Ag7In3 (space group C2/m)
functional: r²SCAN
remark: doubtful
D(E) averaged from about 0.2 eV below to about 0.2 eV above EF: 0.250 states/eV per atom

TaTi3Bi2P2 (space group P3m1, #156)
functional: DFT-LDA
D(E) averaged from about 0.2 eV below to about 0.2 eV above EF: 0.414 states/eV per atom
G_Hill: 75.97 GPa
modulus of elasticity (Hill average): 190.7 GPa
C11: 206.4 GPa
C12: 85.06 GPa
C13: 96.86 GPa